Simulation summary

formula  symmetry  case  method  remark  result  expt.
TiSi2-type TiGe2  -  uniaxially strained by +2% along [100]  DFT-HSE06  -  theoretical band gap E_g 0.00 eV  unstrained TiGe2 (Fddd): band gap 0 eV (metallic, no gap)
C6H12Se2  No. 2  at 0.5 GPa  r2SCAN+D3(BJ)-ATM  -  CBM effective mass 2.48 m_0  -
Mn3Ge  No. 194  at 8 GPa  DFT-PBEsol  -  lattice parameter a 5.026 angstrom; c-axis length 4.060 angstrom; ρ 8.880 g cm⁻³; average nearest-neighbor distance 2.453 angstrom; smallest first-neighbour distance of germanium 2.513 angstrom; largest Ge–ligand distance in the first coordination shell 2.522 angstrom  Mn3Ge (D0_19, P63/mmc) at ambient pressure: a = 5.347 Å (composition Mn3.4Ge)
IrCo5  C2/m  -  DFT-PBEsol  -  enthalpy of formation 0.05 eV/atom  -
KRbCd2Ru2Cl12  C2  -  PET-OMat-S (machine-learned potential)  -  bulk modulus K 16 GPa  -
Ru6CoAg  Pm-3  -  MACE-MPA-0 (machine-learned potential)  -  softest optical mode frequency at q = 0 (negative if unstable) -89.90 cm-1  -
NiRbO6I  No. 149  at 6 GPa  DFT-PBEsol  -  average volume per atom 13.9 Å3/atom  -
double perovskite Ba2MnWO6  Fm-3m  -  DFT-HSE06  not the ground state; doubtful: the step to a band edge, which was taken from another method's bands, may not hold here  theoretical band gap E_g 1.87 eV  -
Sn2Cu3Co3  No. 6  -  DFT-PBEsol  -  N(E) within ~0.2 eV of E_F 0.722 states/eV per atom; spin polarisation in the vicinity of the Fermi level -11.05 %; largest local magnetic moment (spin contribution) 0.467 μB  -
SnZn3Cu12  No. 123  -  PET-OMAD-S (machine-learned potential)  -  average volume per atom 12.3 Å3/atom  -
SrHOCl  P63mc  -  DFT-HSE06  -  CBM effective mass 0.41 m_0  -
Ag4SbBi  No. 216  -  DFT-HSE06  -  enthalpy of formation 0.10 eV/atom  -